## polar orthorhombic (Pca21) ZrO2 with Nb on 3.12% of the cation sites and N on 1.56% of the anion sites, stress-free, one quasi-random Zr31NbO63N cell
LDA results
remark: not checked against measurements
mean optical permittivity: 5.62

## polar orthorhombic (Pca21) Hf0.5Zr0.5O2 with Ce on 18.8% of the cation sites, stress-free, one quasi-random Hf13Zr13Ce6O64 cell
PBEsol results
remark: not checked against measurements
mean optical permittivity: 5.82

## polar orthorhombic (Pca21) HfO2 with Ce on 37.5% of the cation sites, stress-free, one quasi-random Hf20Ce12O64 cell
r2SCAN results
remark: not checked against measurements; the polar phase is strongly distorted
mean optical permittivity: 5.54

## polar orthorhombic (Pca21) Hf0.75Zr0.25O2 with Sc on 6.25% of the cation sites and compensating vacancies on 1.56% of the O sites, stress-free, one quasi-random Hf23Zr7Sc2O63 cell
r2SCAN results
remark: not checked against measurements
mean optical permittivity: 4.74

## Mn-doped polar orthorhombic HfO2 (Pca2₁) with Mn on 9.38% of cation sites and charge-compensating vacancies on 4.69% of O sites, no applied stress, one SQS realization with cell contents Hf29Mn3O61
PBEsol results
remark: not checked against measurements; the polar phase is strongly distorted
mean optical permittivity: 5.14

## polar orthorhombic (Pca21) ZrO2 with Co on 3.12% of the cation sites and compensating vacancies on 1.56% of the O sites, stress-free, one quasi-random Zr31CoO63 cell
r2SCAN+rVV10 results
remark: not checked against measurements
mean optical permittivity: 5.04

## Mg-doped, O-deficient tetragonal HfO2 (P42/nmc) with Mg on 3.12% of cation sites and compensating vacancies on 1.56% of O sites, epitaxial constraint: polar phase (001), biaxial strain 0%, orientation of lowest energy for this phase, 1 SQS, Hf31MgO63
r2SCAN results
remark: not checked against measurements; the tetragonal cell is distorted, and is tetragonal only on average
mean optical permittivity: 4.63

## polar o-Hf0.5Zr0.5O2 co-doped on the cation sublattice with Sc (12.5%) and Ta (12.5%), no applied stress, one SQS realization with cell contents Hf12Zr12Sc4Ta4O64
r2SCAN results
remark: not checked against measurements
mean optical permittivity: 4.95